Simulation summary

Calculations on tetragonal TaW$_{4}$Mo$_{5}$ (space group P4/mmm) with PET-OMAD-S (machine-learned potential) yield a formation energy of -0.05 eV/atom.

With r2SCAN meta-GGA, we obtain for rhombohedral MgNi$_{2}$AsO$_{6}$ (space group R3) a length of lattice vector a of 4.928 Å and a c of 13.53 Å.

Calculations on Nb substituting for Zr (site 1 of 3) in Zr3SSe5 (space group P3m1) (1 in 12) with r2SCAN+D3(BJ) yield a substitution energy E$_{sub}$ of 2.46 eV.

With DFT-LDA, we obtain for trigonal Sc$_{3}$Rh$_{2}$ (0001) (space group P$\bar{3}$m1) (11.0 Å thick) a work function of 3.02 eV.

With r2SCAN meta-GGA, we obtain for tetragonal MgSc$_{3}$Ir$_{2}$ (space group P4/mmm) a volume per atom of 19.4 Å³ per atom.

Calculations on Au substituting for Ni in ScNi4Ga (space group F-43m) (1 in 16) with OFR2 yield a density of states within about 0.4 eV of the Fermi energy of 0.774 states/eV per atom.

Calculations on the (010) surface of HfTiGe4 (space group Amm2) (7.4 Å film) with AM05 yield a density of states within about 0.2 eV of the Fermi energy of 0.701 states/eV per atom.

Calculations on manganese at the tantalum position in L12 TaRh$_{3}$ (space group Pm$\bar{3}$m) (1/8 substitution) with r2SCAN meta-GGA yield a substitution energy E$_{sub}$ of 1.74 eV.